Formula & Symmetry & Case & Method & Remark & Static k value & experiment \\
\hline
Cu$_2$AlGaTe$_4$ & I$\bar{4}$, #82 & - & DFT-PBEsol & doubtful & 13.9 & - \\
Ca2SiGe3O10 & P-1 & - & DFT-PBEsol & - & 11.8 & - \\
CaMgO$_2$ & P3$_1$21, #152 & - & DFT-PBEsol & - & 17.9 & - \\
Sr$_2$AlAsO$_6$ & Fm$\bar{3}$m, #225 & - & DFT-PBEsol & - & 17.8 & - \\
zincblende MgSe & - & - & PBEsol+D4 & - & 7.1 & - \\
NaAcTe$_2$ & R$\bar{3}$m, #166 & - & DFT-PBEsol & - & 14.7 & - \\
BaSr2CaTe4 & P2/m & - & DFT (r2SCAN) & - & 11.9 & - \\
Al$_2$SnTe & I$\bar{4}$2d, #122 & - & r²SCAN+D3(BJ) & - & 13.3 & - \\
AgAlTe$_2$ & P$\bar{4}$m2, #115 & - & DFT-PBEsol & doubtful & 11.4 & - \\
SrPb$_4$Se$_5$ & Immm, #71 & - & DFT-PBEsol & doubtful & 78.7 & - \\
Sr$_3$PtO$_4$ & I4/mmm, #139 & - & DFT-PBEsol & - & 31.9 & - \\
Ag$_2$MgI$_4$ & P$\bar{4}$2m, #111 & - & DFT (r2SCAN) & - & 5.9 & - \\
Ba2LaTaO6 & C2/m & -1% biaxial strain in the (001) plane & r²SCAN+D3(BJ) & - & 33.2 & unstrained Ba(La0.5Ta0.5)O3 (alloy): static permittivity = 27.1 (ceramic, at 8.7 GHz) \\
ZnSiO3 & R3c & - & DFT-PBEsol & - & 24.3 & - \\
LiAgPb2Br6 & R3 & - & DFT (r2SCAN) & - & 18.0 & - \\
BaSrW$_2$O$_8$ & I$\bar{4}$, #82 & - & DFT (r2SCAN) & - & 8.8 & - \\
RbHS & Cmcm, #63 & +2% biaxial strain in the (001) plane & DFT (r2SCAN) & - & 5.9 & - \\
CaO$_2$ & Pna2$_1$, #33 & -2% biaxial strain in the (001) plane & r²SCAN+D3(BJ)-ATM & - & 8.5 & - \\
Ti$_3$GeN$_4$O$_2$ & P1, #1 & - & DFT-PBEsol & - & 10.8 & - \\
Sr2OIBr & Ima2 & +1.5% biaxial strain in the (100) plane & DFT-PBEsol & - & 11.7 & - \\
Rb$_2$PoI$_6$ & I4/m, #87 & - & DFT (r2SCAN) & - & 9.1 & - \\
Cs$_2$HgClBr$_3$ & Immm, #71 & - & DFT (r2SCAN) & - & 10.1 & - \\
Cs3KRb2Au3I3 & Cm & - & DFT (r2SCAN) & - & 5.5 & - \\
delafossite YCuO$_2$ & R$\bar{3}$m, #166 & +1% uniaxial strain along [11-20] & DFT (r2SCAN) & - & 10.5 & - \\